Simulation summary

DFT-LDA predicts that ReMoTe₄ (P6̄m2) (remark: doubtful: it includes the strain energy of another functional's geometry) has an enthalpy of formation of 0.0 eV/atom. DFT-LDA predicts that Al₃B₃N₄As₂ (Cm) has an enthalpy of formation of -0.5 eV/atom. TPSS gives Mg8S5Se3 (P3m1) (remark: doubtful: it includes the strain energy of another functional's geometry) an enthalpy of formation of -1.4 eV/atom. SevenNet-l3i5 (machine-learned potential) gives PtP₂ (platinum diphosphide) (C2/c) an enthalpy of formation of -0.6 eV/atom. MACE-MPA-0 (machine-learned potential) gives CoCuIn (P3m1) an enthalpy of formation of 0.3 eV/atom. PET-OMat-S (machine-learned potential) gives Hf₂Pd (I4/mmm) an enthalpy of formation of -0.5 eV/atom. PET-OMat-S+D3(BJ) (machine-learned potential) predicts that Al₂B₃N₄P (Imm2) has an enthalpy of formation of -0.9 eV/atom. DFT-LDA gives Be₂YNbSi₂ (P3̄m1) (remark: doubtful: it includes the strain energy of another functional's geometry) an enthalpy of formation of -0.6 eV/atom. MACE-MPA-0 (machine-learned potential) predicts that Hf₂NS (Pmm2) has an enthalpy of formation of -1.3 eV/atom. DFT-LDA gives Li₂HfMoO₄ (P6̄m2) (remark: doubtful: it includes the strain energy of another functional's geometry) an enthalpy of formation of -2.5 eV/atom. DFT (r2SCAN) predicts that ZrGeO₄ (zirconium germanate) (Cmmm) (remark: doubtful: it includes the strain energy of another functional's geometry) has an enthalpy of formation of -2.7 eV/atom. TPSS predicts that LiInO₂ (lithium indium oxide) (P4/mmm) (input structure in space group P4/mmm) (remark: doubtful: it includes the strain energy of another functional's geometry) has an enthalpy of formation of -1.4 eV/atom. MACE-MPA-0 (machine-learned potential) predicts that a sheet of BiSb3Te6 has an enthalpy of formation of -0.2 eV/atom. MACE-MPA-0 (machine-learned potential) predicts that Hf₂ZrGeO₈ (Pmm2) has an enthalpy of formation of -3.0 eV/atom. DFT-LDA predicts that Sr₂NCl (strontium nitride chloride) (R3̄m) has an enthalpy of formation of -2.0 eV/atom. SevenNet-l3i5 (machine-learned potential) predicts that Ge3Si7 (Cm) has an enthalpy of formation of 0.0 eV/atom. DFT (PBE) gives BaMg2 (P63/mmc) an enthalpy of formation of -0.1 eV/atom. In experiments on it, the formation enthalpy is -6.4 kJ/mol (MgZn2 type (C14), 298 K). DFT (PBE) predicts that Li₆InAuS₄ (R3̄) (remark: doubtful: it includes the strain energy of another functional's geometry) has an enthalpy of formation of -0.9 eV/atom. DFT (PBEsol) predicts that Ca₅Zn₂O₇ (C2/m) has an enthalpy of formation of -2.5 eV/atom. DFT (PBEsol) predicts that Sr₂Mn₂O₅ (Pbam) (remark: not the ground state) has an enthalpy of formation of -2.3 eV/atom. DFT (PBEsol) gives FeRhNiAl (Pmmm) an enthalpy of formation of -0.4 eV/atom. MACE-MPA-0 (machine-learned potential) gives CdSn₃Cu₂O₆ (P4mm) (remark: doubtful: it includes the strain energy of another functional's geometry) an enthalpy of formation of -1.0 eV/atom. DFT (PBE) predicts that SrPbP (P6̄m2) has an enthalpy of formation of -0.4 eV/atom. MACE-MPA-0 (machine-learned potential) gives NbAlN (P31m) an enthalpy of formation of -0.6 eV/atom. DFT (PBE) predicts that fluorite-type CoSi2 (Fm-3m) has an enthalpy of formation of -0.4 eV/atom. Experiment gives CoSi2 (Fm-3m) a formation enthalpy of -24.6 kcal/mol (298 K). DFT-LDA predicts that MnS₂ (manganese disulfide) (Pa3̄) (remark: doubtful: it includes the strain energy of another functional's geometry) has an enthalpy of formation of -0.7 eV/atom. As measured, MnS2 (hauserite, Pa-3) has a formation enthalpy of -223.8 kJ/mol (298.15 K). PET-OMAD-S (machine-learned potential) gives Bi₃InN₄ (I4/mmm) an enthalpy of formation of 0.6 eV/atom. DFT (PBE) gives ordered W₀.₂₅Mo₀.₇₅N (P3̄m1) (remark: doubtful: it includes the strain energy of another functional's geometry) an enthalpy of formation of -0.3 eV/atom. DFT (PBE) predicts that BaReO₃ (P6₃/mmc) has an enthalpy of formation of -1.9 eV/atom. DFT-LDA gives CsPbSnI₅ (Fmmm) (remark: doubtful: it includes the strain energy of another functional's geometry) an enthalpy of formation of -1.1 eV/atom. PBE+U predicts that low-temperature orthorhombic La₂NiO₄ has an enthalpy of formation of -3.1 eV/atom. DFT (PBE) gives Cs3BiCl6 (Fm-3m) an enthalpy of formation of -1.6 eV/atom.